DFT results

When monoclinic Ni₂PtRh₅ (Cm) is calculated with r²SCAN, the Rh–neighbour distance averaged over the 12 closest atoms is 2.661 angstrom.